Calculated properties

Q: What does revPBE give for AgInAu2Sn (P3m1)?
A: The volume is 23.4 Å³ per atom.